First-principles data

A Ga atom (bonded to 4 O at 1.79 to 1.91 Å) in glassy InGaZnO₄ (non-defective cell, melt-quench realization 5) was studied in LAK on r2SCAN geometries (remark: such values missed their lab check; a learned potential made the glass), where its quadrupole coupling C_Q of ⁷¹Ga equals 21.8 MHz.